Calculated properties

Calcium substituting for silver in monoclinic silver(I) sulfite [P21/c, no. 14] (Wyckoff 4e, fractional coordinates (0.07, 0.02, 0.2), defect formation energy minimized over allowed chemical potentials) was studied in r²SCAN with HSE06 band edges (remark: further charges may be stable), where its E_form at the VBM (q = +1) equals 1.04 eV and its E_form at the VBM (q = -1) equals 6.30 eV.
Within DFT (r2SCAN), the (10-10) surface plane of trigonal Li3PrSb2 [P-3m1, no. 164] (terminated by Li (out of LiSb), with Sb (out of LiSb) and LiPr beneath) is found to have a surface formation energy of 0.77 J/m2.
The (10-2) surface plane of monoclinic AlAsCuO5 [P21/c, no. 14] (O-terminated, with O beneath) was studied in DFT (r2SCAN), where its surface formation energy equals 0.79 J/m2.
Within r²SCAN with HSE06 band edges, P on Si's site in NaSi [C2/c] (site 8f at 0.06 0.2 0.69) is found to have a zero-phonon transition energy for hole capture by the q = 0 defect of 1.07 eV, a structural relaxation energy after a defect of charge 0 captures a hole of 0.93 eV, an average vibrational quantum for hole capture by a center of charge 0 of 21 meV, a lower-bound Huang-Rhys factor for capture of a hole by the defect with charge 0 of 43.6 and a classical activation barrier to radiationless hole capture at a centre of charge 0 of 0.01 eV.
Within r²SCAN with HSE06 band edges, Sr vacancy in Sr2SnO4 [Cmce] (in the growth that favours it most) is found to have an E_form at the VBM (q = +1) of 2.48 eV, an E_form at the VBM (q = -1) of 4.87 eV and an E_form at the VBM (q = -2) of 6.47 eV.
The (31-1) surface of Y2Hf2N3 [C2/m] (ending in Hf over Y2N3) was studied in DFT (r2SCAN), where its surface formation energy equals 1.32 J/m2.
Within r²SCAN with HSE06 band edges, S on F's site in Mg2(SeO3)F2 [Pnma] is found to have a number of unpaired electrons (q = +3) of 0.00, a number of unpaired electrons (q = +2) of 1, a number of unpaired electrons (q = +1) of 0.00, a number of unpaired electrons (q = 0) of 1 and a number of unpaired electrons (q = -1) of 0.00.
A dilute V solute in Al [Fm-3m] was studied in DFT (r2SCAN) (remark: it replaces Al), where its heat of solution with respect to the pure elemental solute equals -0.73 eV, its dissolution energy at saturation equals 0.62 eV, its change in volume on solute incorporation equals -3.0 Å³ per solute atom and its μ_solute equals 1.6 Bohr magnetons.